Simulation summary

[PBEsol on HSE06 geometries] monoclinic HfO2 in P21/c, palladium at the hafnium position (PdHf), charge -1, spin 1/2, about C1 symmetry, nucleus: O with 3 Hf at 2.14 to 2.25 Å and 1 Pd at 2.16 Å, 2.16 Å from the atom with the most spin: isotropic ¹⁷O hyperfine coupling a = -10.1 MHz, axial ¹⁷O hyperfine coupling b (A∥ = a + 2b) = -3.77 MHz, quadrupole coupling eQVzz/h of ¹⁷O = -3.32 MHz, net spin on the atom (in its Voronoi cell) = 0.021 electrons
[DD-PBE0 on HSE06 geometries] ZrHfO4 in Pc, gallium at the hafnium position next to an oxygen vacancy (GaHf–VO), polar orthorhombic phase, Hf and Zr in alternate (001) planes, charge +2, spin 1/2, on the O site with 2 Hf and 1 Zr at a mean 2.11 Å, about C1 symmetry, nucleus: O with 2 Zr at 2.13 to 2.45 Å and 2 Hf at 2.18 to 2.25 Å, 2.79 Å from the atom with the most spin: isotropic ¹⁷O hyperfine coupling a = -5.95 MHz, axial ¹⁷O hyperfine coupling b (A∥ = a + 2b) = -5.88 MHz, quadrupole coupling eQVzz/h of ¹⁷O = -1.67 MHz, net spin on the atom (in its Voronoi cell) = 0.031 electrons
[r2SCAN on HSE06 geometries] α-Al2O3, vanadium at the aluminum position, charge 0, spin 1, about C3 symmetry, nucleus: O with 3 Al at 1.84 to 1.97 Å and 1 V at 1.95 Å, 1.95 Å from the atom with the most spin, mean of 3 alike (remark: in a test radical the isotropic part was over 25% off the all-electron value): isotropic ¹⁷O hyperfine coupling a = 0.96 MHz, axial ¹⁷O hyperfine coupling b (A∥ = a + 2b) = -1.35 MHz